Within LAK on r2SCAN geometries, an In atom (bonded to 5 O; to 6 O without the defect; 3.72 Å from the defect) at interstitial H (charge -1; as H on metal; nearest metals Ga at 1.6 Å, Ga at 2.9 Å, Ga at 3.1 Å, In at 3.2 Å and In at 3.2 Å) in non-crystalline In–Ga–Zn oxide with [In]:[Ga]:[Zn] = 1:4:1 (remark: such values missed their lab check, which had only other elements; a learned potential made the glass; usually not the lowest form at this charge; includes a lasting rearrangement of the glass) is found to have a nuclear quadrupole interaction constant C_Q(¹¹⁵In) of 316 MHz.

Within HSE06 on r2SCAN geometries, an In atom (bonded to 6 O; 3.34 Å from the defect) at an O vacancy holding two H (charge 0; as two H on metals; the missing O was bonded to 4 In; nearest metals In at 2.3 Å, In at 2.6 Å, In at 2.6 Å, In at 2.8 Å and Zn at 3.0 Å) in amorphous In-Zn oxide (In:Zn = 1:2) (remark: such values missed their lab check, which had only other elements; a learned potential made the glass; the sign means little, as η is near 1) is found to have a nuclear quadrupole interaction constant C_Q(¹¹⁵In) of 211 MHz.

An In atom (with a share of the trapped electrons; neighbours O at 2.08, 2.13 and 2.29 Å; nearest metal In at 3.08 Å; 1.74 Å from the defect) at an O vacancy (charge 0; the missing O was bonded to 2 In and 1 Ga; nearest metals In at 1.7 Å, In at 2.1 Å, Ga at 2.4 Å, Ga at 3.1 Å and Ga at 3.4 Å) in a-InGaZnO4 (cooling rate 270 K/ps) was studied in DFT-r2SCAN (remark: such values missed their lab check, which had only other elements; a learned potential made the glass; the structure isn't a minimum in HSE06), where its nuclear quadrupole interaction constant C_Q(¹¹⁵In) equals 253 MHz and its EFG tensor asymmetry equals 0.79.

An In atom (bonded to 6 O; 3.69 Å from the defect) at interstitial H (charge -1; as a hydroxyl; nearest metals In at 2.6 Å, Ga at 2.7 Å, In at 2.7 Å, In at 3.1 Å and Zn at 3.2 Å) in non-crystalline In–Ga–Zn oxide with [In]:[Ga]:[Zn] = 10:1:1 was studied in LAK on r2SCAN geometries (remark: such values missed their lab check, which had only other elements; a learned potential made the glass; metals trap two of the electrons, and in HSE06 such forms are almost never as stable as charge +1; includes a lasting rearrangement of the glass), where its nuclear quadrupole interaction constant C_Q(¹¹⁵In) equals 125 MHz.

Within LAK on r2SCAN geometries, an In atom (bonded to 5 O; to 6 O without the defect; 2.85 Å from the defect) at interstitial H (charge -1; as a hydroxyl; nearest metals In at 2.5 Å, Zn at 2.5 Å, In at 2.9 Å, Zn at 3.0 Å and In at 3.2 Å) in non-crystalline In–Ga–Zn oxide with [In]:[Ga]:[Zn] = 2:2:1 (remark: such values missed their lab check, which had only other elements; a learned potential made the glass; metals trap two of the electrons, and in HSE06 such forms are almost never as stable as charge +1; includes a lasting rearrangement of the glass) is found to have a nuclear quadrupole interaction constant C_Q(¹¹⁵In) of -137 MHz.

An In atom (bonded to 5 O; to 6 O without the defect; 2.60 Å from the defect) at an O vacancy (charge +2; the missing O was bonded to 3 In and 1 Zn; nearest metals In at 2.3 Å, In at 2.3 Å, Zn at 2.6 Å, In at 2.6 Å and In at 3.7 Å) in non-crystalline In–Ga–Zn oxide with [In]:[Ga]:[Zn] = 5:1:3 was studied in LAK on r2SCAN geometries (remark: such values missed their lab check, which had only other elements; a learned potential made the glass), where its nuclear quadrupole interaction constant C_Q(¹¹⁵In) equals 193 MHz.

An In atom (bonded to 5 O; 2.57 Å from the defect) at interstitial H (charge +1; as a hydroxyl; nearest metals Zn at 2.5 Å, In at 2.6 Å, Ga at 2.7 Å, In at 2.8 Å and Zn at 2.9 Å) in non-crystalline In–Ga–Zn oxide with [In]:[Ga]:[Zn] = 1:1:4 was studied in HSE06 on r2SCAN geometries (remark: such values missed their lab check, which had only other elements; a learned potential made the glass), where its nuclear quadrupole interaction constant C_Q(¹¹⁵In) equals -251 MHz.

An In atom (bonded to 5 O at 2.04 to 2.25 Å) in non-crystalline In–Ga–Zn oxide with [In]:[Ga]:[Zn] = 1:1:2 (quenched, defect-free, sample ID 5) was studied in r2SCAN with semicore states (remark: such values missed their lab check, which had only other elements; a learned potential made the glass), where its nuclear quadrupole interaction constant C_Q(¹¹⁵In) equals -268 MHz.

Within LAK on r2SCAN geometries, an In atom (bonded to 5 O; to 6 O without the defect; 2.97 Å from the defect) at interstitial H (charge -1; as H on metal; nearest metals Ga at 1.5 Å, In at 3.0 Å, In at 3.0 Å, Ga at 3.1 Å and Ga at 3.2 Å) in indium gallium oxide (amorphous, 1 In per 2 Ga) (remark: such values missed their lab check, which had only other elements; a learned potential made the glass; usually not the lowest form at this charge) is found to have a nuclear quadrupole interaction constant C_Q(¹¹⁵In) of -304 MHz.

Within r2SCAN with semicore states, an In atom (bonded to 5 O at 2.07 to 2.29 Å) in non-crystalline In–Ga–Zn oxide with [In]:[Ga]:[Zn] = 4:2:3 (quenched, defect-free, sample ID 4) (remark: such values missed their lab check, which had only other elements; a learned potential made the glass) is found to have a nuclear quadrupole interaction constant C_Q(¹¹⁵In) of 351 MHz.

Within LAK on r2SCAN geometries, an In atom (bonded to 6 O; to 5 O without the defect; 3.76 Å from the defect) at interstitial H (charge -1; as H on metal; nearest metals Ga at 1.5 Å, Ga at 1.9 Å, Ga at 3.1 Å, Ga at 3.6 Å and In at 3.8 Å) in non-crystalline In–Ga–Zn oxide with [In]:[Ga]:[Zn] = 2:3:1 (remark: such values missed their lab check, which had only other elements; a learned potential made the glass; usually not the lowest form at this charge; includes a lasting rearrangement of the glass) is found to have a nuclear quadrupole interaction constant C_Q(¹¹⁵In) of -268 MHz.

Within LAK on r2SCAN geometries, an In atom (bonded to 4 O and 1 H; to 5 O without the defect; 1.95 Å from the defect) at an O vacancy holding one H (charge -1; as H on metal; the missing O was bonded to 3 In and 1 Zn; nearest metals Zn at 1.9 Å, In at 2.2 Å, In at 2.2 Å, In at 2.8 Å and Zn at 3.5 Å) in amorphous In-Ga-Zn oxide (In:Ga:Zn = 2:1:1) (remark: such values missed their lab check, which had only other elements; a learned potential made the glass; it may ionize in a larger cell; metals trap two of the electrons, and in HSE06 such forms are almost never as stable as charge +1; the sign means little, as η is near 1) is found to have a nuclear quadrupole interaction constant C_Q(¹¹⁵In) of 227 MHz.

Within LAK on r2SCAN geometries, an In atom (bonded to 5 O; 3.03 Å from the defect) at interstitial H (charge +1; as a hydroxyl; nearest metals In at 2.5 Å, In at 2.6 Å, In at 2.7 Å, In at 2.8 Å and In at 3.0 Å) in a-In2O3 (remark: such values missed their lab check, which had only other elements; a learned potential made the glass) is found to have a nuclear quadrupole interaction constant C_Q(¹¹⁵In) of -230 MHz.

An In atom (bonded to 5 O; to 4 O without the defect; 3.92 Å from the defect) at an O vacancy holding one H (charge -1; as H on metal; the missing O was bonded to 2 In and 1 Ga; nearest metals Ga at 1.6 Å, In at 1.9 Å, In at 2.3 Å, In at 3.2 Å and Zn at 3.3 Å) in non-crystalline In–Ga–Zn oxide with [In]:[Ga]:[Zn] = 1:2:1 was studied in HSE06 on r2SCAN geometries (remark: such values missed their lab check, which had only other elements; a learned potential made the glass; metals trap two of the electrons, and in HSE06 such forms are almost never as stable as charge +1), where its nuclear quadrupole interaction constant C_Q(¹¹⁵In) equals -441 MHz.

Within HSE06 on r2SCAN geometries, an In atom (bonded to 5 O; 2.91 Å from the defect) at interstitial H (charge -1; as a hydroxyl; nearest metals Ga at 2.4 Å, Zn at 2.6 Å, In at 2.7 Å, Ga at 2.8 Å and In at 2.9 Å) in amorphous In-Ga-Zn oxide (In:Ga:Zn = 3:2:1) (remark: such values missed their lab check, which had only other elements; a learned potential made the glass; it may ionize in a larger cell; metals trap two of the electrons, and in HSE06 such forms are almost never as stable as charge +1) is found to have a nuclear quadrupole interaction constant C_Q(¹¹⁵In) of 112 MHz.

An In atom (bonded to 5 O at 2.08 to 2.27 Å) in amorphous In-Ga-Zn oxide (In:Ga:Zn = 5:1:6) (defect-free, quenched sample 3) was studied in r2SCAN with semicore states (remark: such values missed their lab check, which had only other elements; a learned potential made the glass), where its nuclear quadrupole interaction constant C_Q(¹¹⁵In) equals 305 MHz.